Simulation summary

Task: estimate the r2SCAN+rVV10 on rev-vdW-DF2 geometries result for an ordered monolayer of the thiol C10H5F17S (R-SH → RS* + ½ H2, R = 1H,1H,2H,2H-perfluorodecyl) on bare tetragonal W2N(001), of the β-Mo2N type (2.18 molecules per nm², 2 per cell) (remark: not checked against measurements; the uncoated surface has a lower, rebuilt form).
Answer: per-molecule reaction energy ΔE_r (from the uncoated surface and gaseous reactant, ΔE_r < 0 favorable) -3.17 eV

Task: estimate the BEEF-vdW on rev-vdW-DF2 geometries result for an ordered monolayer of the phosphonic acid C6H7O3P (R-PO(OH)2 → RPO3H* + ½ H2, R = phenyl) on pristine (110) facet of Cu (areal density 4.46 nm⁻², 2-molecule supercell) (remark: not checked against measurements; a thicker slab binds a little more weakly; a proton has passed between the heads, so the equation gives their average form).
Answer: per-molecule reaction energy ΔE_r (from the uncoated surface and gaseous reactant, ΔE_r < 0 favorable) -1.53 eV